Compound & Case & Method & Remark & Aluminum 2p3/2 core-electron binding energy shift (ΔCEBE) from the same level in the substrate [eV] \\
\hline
AlN(0001) with 3/4 ML of F (1 ML = one per top-layer Al atom) & surface Al atom (bonded to 3 N and F; 1.8 Å below the adsorbate-free surface's top heavy atom) beside intact adsorbed EtSH, at a coverage of 1.00/nm² & HSE06 ΔSCF on r²SCAN+rVV10 geometries & its lab check passed, but had no case like this; the slab has an unscreened polarization field; the slab's own field lowers the top's lines by roughly 0.55 eV against the substrate's; a bond of the surface opens & 0.88 \\
bare a-Al$_2$O$_3$ & surface Al atom (bonded to 5 O, and to F of the adsorbate; 0.9 Å below the adsorbate-free surface's top heavy atom) beside intact adsorbed WF6, at a coverage of 0.90/nm² & PBEsol ΔSCF on r²SCAN+rVV10 geometries & its lab check passed, but had no case like this; one small patch, and a learned potential made the glass; partly dissociated, with a bond stretched by over 18%; at best metastable, as a reacted form is lower & 0.30 \\